Calculated properties

RPBE//rev-vdW-DF2 gives the reaction hfac* → CF3C(O)CC(CF3)O* + H* on Ir(111) (hfac: hexafluoroacetylacetonate) a forward activation barrier from the adsorbed reactant of 0.65 eV.
RPBE//rev-vdW-DF2 gives bond cleavage in MoO₂(NH₂)* yielding MoO₂(NH)* and H* on the Mo/N-terminated (001) facet of β-phase Mo₂N a forward activation barrier from the adsorbed reactant of 1.35 eV.
rev-vdW-DF2 predicts that the H-elimination step cyclo[CCH(O)CH₂CHCHCH]* → cyclo[CCH(O)CHCHCHCH]* + H* on an Ru(10-11) slab (remark: this method missed its lab check) has a forward activation barrier from the adsorbed reactant of 0.40 eV.
r2SCAN+rVV10//rev-vdW-DF2 predicts that the H-elimination step cyclo[C(CH₂CH₂)CHCHCHCH]* → cyclo[C(CHCH₂)CHCHCHCH]* + H* on an Mo(110) slab (remark: the same calculation in rev-vdW-DF2 missed its lab check) has a forward activation barrier from the adsorbed reactant of 0.11 eV.
rev-vdW-DF2 gives the reaction cyclo[C(CH2)CCHCHCH]* → cyclo[C(CH)CCHCHCH]* + H* on Al/Sc-terminated Al3Sc(111) (remark: this method missed its lab check) a forward activation barrier from the adsorbed reactant of 1.08 eV.
optB88-vdW//rev-vdW-DF2 predicts that AlCl₂(ads) → AlCl(ads) + Cl(ads) on CoAl(110) with mixed Al/Co termination (remark: the same calculation in rev-vdW-DF2 missed its lab check) has a forward activation barrier from the adsorbed reactant of 0.21 eV.
RPBE//rev-vdW-DF2 gives the H-elimination step cyclo[CH₂CH₂CH₂CH₂CH₂CH₂]* → cyclo[CH₂CH₂CH₂CH₂CH₂CH]* + H* on an Rh(211) slab (remark: the reactant is unbound in this method, so this means little) a forward activation barrier from the adsorbed reactant of 0.50 eV.
RPBE//rev-vdW-DF2 gives the reaction SiOC(CH3)(CHC(CH3)(O))* → acac* + Si* on Co/Si-terminated CoSi(100) (acac: acetylacetonate) a forward activation barrier from the adsorbed reactant of 0.73 eV.
rev-vdW-DF2 gives the reaction H2* → 2 H* on Si-terminated hexagonal MoSi2(10-11) (remark: this method missed its lab check) a forward activation barrier from the adsorbed reactant of 0.70 eV and a saddle-point energy with respect to the gaseous reactant of 0.64 eV.
RPBE//rev-vdW-DF2 predicts that the reaction Ni(CH2CHCH2)(Cp)* → Ni(CH2CHCH2)* + (Cp)* on Ni-terminated δ-Ni2Si(100) (axes b < a < c) (remark: the saddle has no imaginary mode on a rigid slab) has a forward activation barrier from the adsorbed reactant of 0.19 eV and a saddle-point energy with respect to the gaseous reactant of -1.10 eV.
optB88-vdW//rev-vdW-DF2 predicts that the breakup of surface-bound SiIOC(CH₃)(CHC(CH₃)(O)) into surface-bound acac and SiI fragments on the PtSi(011) slab terminated by silicon (bulk cell edges b < a < c) (acac: acetylacetonate) (remark: the same calculation in rev-vdW-DF2 missed its lab check; a much lower path may exist) has a forward activation barrier from the adsorbed reactant of 1.61 eV.